DFT results

Ta2O5 (110)/cubic GaN (110) junction
functional: r2SCAN+rVV10 with HSE06 band edges
valence band discontinuity ΔEv (positive if higher in Ta2O5): -1.37 eV
conduction band discontinuity ΔEc (positive if higher in Ta2O5): 0.31 eV

P42/mnm MgF2(110) on I-42m Cu2CdSnTe4(001)
functional: r2SCAN+rVV10 with HSE06 band edges
valence band discontinuity ΔEv (positive if higher in MgF2): -6.74 eV
conduction band discontinuity ΔEc (positive if higher in MgF2): 2.38 eV

MgPSe3 (0001)/CaB2O4 (001) junction
functional: r2SCAN+rVV10 with HSE06 band edges
valence band discontinuity ΔEv (positive if higher in MgPSe3): 0.54 eV
conduction band discontinuity ΔEc (positive if higher in MgPSe3): -3.68 eV

I-42d ZnSiAs2(100) on I-42d MgGeP2(100), fit 2
functional: r2SCAN+rVV10 with HSE06 band edges
remark: not checked against measurements
valence band discontinuity ΔEv (positive if higher in ZnSiAs2): 0.74 eV
conduction band discontinuity ΔEc (positive if higher in ZnSiAs2): 0.35 eV

La2SiO5 (100)/HfS3 (001) junction
functional: r2SCAN+rVV10 with HSE06 band edges
valence band discontinuity ΔEv (positive if higher in La2SiO5): 0.56 eV
conduction band discontinuity ΔEc (positive if higher in La2SiO5): 4.86 eV

LaYO3 (100)/AlInAs2 (112) [zincblende (110)] junction
functional: r2SCAN+rVV10 with HSE06 band edges
valence band discontinuity ΔEv (positive if higher in LaYO3): -2.50 eV
conduction band discontinuity ΔEc (positive if higher in LaYO3): 2.46 eV

GeSb2Te4 (0001)/CaCrO4 (100) junction
functional: r2SCAN+rVV10 with HSE06 band edges
valence band discontinuity ΔEv (positive if higher in GeSb2Te4): 3.37 eV

I4/mmm Bi2O2Se(103) on C2/c Ba2ZnO3(001)
functional: r2SCAN+rVV10 with HSE06 band edges
valence band discontinuity ΔEv (positive if higher in Bi2O2Se): 1.28 eV